First-principles data

H diffusion along the coincidence interface of Mo(110) with TiN(001), matched at 12:10 surface cells, rotated by 26.2°, TiN strained by -1.9% and -4.1%
functional: PBEsol
remark: the same calculation in r2SCAN missed its lab check; an idealized interface
E(substitutional H) − E(most stable H state there): 1.58 eV
relative energy of interstitial H, referenced to the most stable H state there: 0.00 eV